| crystal | system | method | remark | result |
|---|---|---|---|---|
| aqueous cleavage of the Si-B bond of SiF3-BH3⁻ (a cluster model of boron-doped silicon) by water | 3 further explicit waters, in pure water, associative path | DLPNO-CCSD(T)/CBS//B3LYP-D4 plus ωB97M-V/SMD solvation | this method missed its lab check | Gibbs energy of activation at 25 °C taken as the largest increase from the reactants or any preceding minimum 147.4 kJ/mol; common logarithm of the transition-state theory (TST) rate per bond per second in pure water at 25 °C -13.0 |
| water attack on the Si-P bond of the Si(OH)$_3$-PH$_2$ cluster (a model of phosphorus-doped silicon) in aqueous media, with cleavage of that bond | 3 further explicit waters, in pure water, an alternative to the lowest path found, direct path with no adduct | ωB97M-V/C-PCM//B3LYP-D4 | this method missed its lab check | Gibbs energy of activation at 25 °C taken as the largest increase from the reactants or any preceding minimum 118.2 kJ/mol |
| the aqueous cleavage of the Si-N bond of Si(NH2)(OH)2-NH2 (a cluster model of silicon nitride) by HF with HCl | 3 further explicit waters, etchant at 1 mol/L, its parts already together, associative path | r2SCAN-D4/SMD//B3LYP-D4 | this method missed its lab check; ωB97M-V's Si-N barriers are far below those from measured etch rates | Gibbs energy of activation at 25 °C taken as the largest increase from the reactants or any preceding minimum 39.8 kJ/mol; log10 k (Eyring, per bond, k in s⁻¹, 25 °C, 1 M preassociated etchant) 5.8 |
| reaction of the SiO$_2$ model cluster Si(OSiH$_3$)$_3$-OSiH$_3$ with OH⁻ and N(CH$_3$)$_4$⁺ in water that breaks the Si–O bond | 3 further explicit waters, etchant at 1 mol/L, its parts already together, associative path | ωB97M-V/SMD//B3LYP-D4 | this method missed its lab check | Gibbs energy of activation at 25 °C taken as the largest increase from the reactants or any preceding minimum 49.3 kJ/mol; log10 k (Eyring, per bond, k in s⁻¹, 25 °C, 1 M preassociated etchant) 4.2 |
| Si–Si bond rupture in aqueous medium with HF$_2$⁻ as the etching species (silicon represented by the cluster Si(OH)$_3$–Si(SiH$_3$)$_3$) | 3 further explicit waters, etchant at 1 mol/L, associative path | ωB97M-V/SMD//B3LYP-D4 | this method missed its lab check | Gibbs energy of activation at 25 °C taken as the largest increase from the reactants or any preceding minimum 41.8 kJ/mol; log₁₀(k$_{TST}$/s⁻¹) per bond (25 °C, [etchant] = 1 M) 5.5; log_10 of the per-bond second-order Eyring rate constant (M⁻¹ s⁻¹) at 25 °C in the dilute limit 5.5 |
| Si-N bond-breaking step in wet etching of SiCN (modeled by the SiF$_3$-N(CH$_3$)SiH$_3$ cluster) by liquid water | 3 further explicit waters, in pure water, associative path | r2SCAN-D4/SMD//B3LYP-D4 | this method missed its lab check; ωB97M-V's Si-N barriers are far below those from measured etch rates | Gibbs energy of activation at 25 °C taken as the largest increase from the reactants or any preceding minimum 37.2 kJ/mol; common logarithm of the transition-state theory (TST) rate per bond per second in pure water at 25 °C 6.3 |
| aqueous cleavage of the Si-N bond of Si(SiH3)(NH2)2-NHSiH3 (a cluster model of silicon-rich nitride) by HF with H3O⁺ | 3 further explicit waters, etchant at 1 mol/L, its parts already together, an alternative to the lowest path found, associative path | r2SCAN-D4/SMD//B3LYP-D4 | this method missed its lab check; rough, as a constrained structure stands in for a saddle; ωB97M-V's Si-N barriers are far below those from measured etch rates | Gibbs energy of activation at 25 °C taken as the largest increase from the reactants or any preceding minimum 47.5 kJ/mol |
| wet-etch scission of the Si-Si bond of the phosphorus-doped silicon model cluster Si(OH)$_3$-SiH$_2$PH$_2$ by OH⁻ | 3 further explicit waters, etchant at 1 mol/L, associative path | ωB97M-V/C-PCM//B3LYP-D4 | this method missed its lab check | Gibbs energy of activation at 25 °C taken as the largest increase from the reactants or any preceding minimum 50.7 kJ/mol; log₁₀(k$_{TST}$/s⁻¹) per bond (25 °C, [etchant] = 1 M) 3.9 |
| silicon cluster SiH$_2$(SiH$_3$)-H: Si-H cleavage by aqueous F⁻ with NH$_4$⁺ | 3 further explicit waters, etchant at 1 mol/L, its parts already together, associative path | ωB97M-V/SMD//B3LYP-D4 | this method missed its lab check | Gibbs energy of activation at 25 °C taken as the largest increase from the reactants or any preceding minimum 92.1 kJ/mol; log10 k (Eyring, per bond, k in s⁻¹, 25 °C, 1 M preassociated etchant) -3.3 |
| the aqueous cleavage of the Ti-O bond of TiF3-OSi(OH)3 (a cluster model of a silicate of Ti) by OH⁻ | 3 further explicit waters, etchant at 1 mol/L, hydrolysis | ωB97M-V/C-PCM//B3LYP-D4 | this method missed its lab check; the metal has fewer neighbors than in many solids, so may react far more easily than its film; the metal may hold too few waters; ωB97M-V's barriers on metals are below measured ones; forms with a further bridge, which can be much lower, were left out | Gibbs energy of activation at 25 °C taken as the largest increase from the reactants or any preceding minimum 31.5 kJ/mol; log₁₀(k$_{TST}$/s⁻¹) per bond (25 °C, [etchant] = 1 M) 7.3 |
| aqueous-phase scission of the silicon–germanium bond in Si(GeH$_3$)(OH)$_2$-GeH$_3$ (a molecular model for SiGe) by the F⁻ ion | no further explicit waters, etchant at 1 mol/L, associative path | LC-ωPBE-D3(BJ)/SMD//B3LYP-D4 | this method missed its lab check; with so few waters the barrier may be far off; ωB97M-V's barriers for Ge and SiGe are far above those from measured etch rates | Gibbs energy of activation at 25 °C taken as the largest increase from the reactants or any preceding minimum 24.6 kJ/mol; log₁₀(k$_{TST}$/s⁻¹) per bond (25 °C, [etchant] = 1 M) 8.5 |
| aqueous-phase reaction of two molecules of HF with the low-k SiCOH model cluster Si(OH)F$_2$–CH$_3$ that breaks the Si–C bond | 3 further explicit waters, etchant at 1 mol/L, its parts already together, a second alternative to the lowest path found, associative path | r2SCAN-D4/SMD//B3LYP-D4 | this method missed its lab check | Gibbs energy of activation at 25 °C taken as the largest increase from the reactants or any preceding minimum 129.2 kJ/mol |
| the aqueous cleavage of the Si-O bond of SiF3-OSi(OH)3 (a cluster model of SiO2) by H3PO4 with H3O⁺ | 3 further explicit waters, etchant at 1 mol/L, its parts already together, associative path | r2SCAN-D4/SMD//B3LYP-D4 | this method missed its lab check | Gibbs energy of activation at 25 °C taken as the largest increase from the reactants or any preceding minimum 55.6 kJ/mol; log10 k (Eyring, per bond, k in s⁻¹, 25 °C, 1 M preassociated etchant) 3.0 |
| the aqueous cleavage of the Si-Si bond of SiH3-SiH3 (a cluster model of silicon) by OH⁻ | 6 further explicit waters, etchant at 1 mol/L, associative path | r2SCAN-D4/SMD//B3LYP-D4 | this method missed its lab check | Gibbs energy of activation at 25 °C taken as the largest increase from the reactants or any preceding minimum 53.1 kJ/mol; log₁₀(k$_{TST}$/s⁻¹) per bond (25 °C, [etchant] = 1 M) 3.5 |
| the aqueous cleavage of the Si-O bond of SiF-O at a corner of the prism Si6O9, on the edge between its two triangles, whose other corners bear H (a cluster model of SiO2) by water | 3 further explicit waters, in pure water, an alternative to the lowest path found, associative path | r2SCAN-D4/SMD//B3LYP-D4 | this method missed its lab check | Gibbs energy of activation at 25 °C taken as the largest increase from the reactants or any preceding minimum 54.7 kJ/mol |
| the aqueous cleavage of the Si-Si bond of SiF3-SiH2F (a cluster model of silicon) by HF2⁻ | 3 further explicit waters, etchant at 1 mol/L, an alternative to the lowest path found, associative path | LC-ωPBE-D3(BJ)/SMD//B3LYP-D4 | this method missed its lab check | Gibbs energy of activation at 25 °C taken as the largest increase from the reactants or any preceding minimum 81.2 kJ/mol |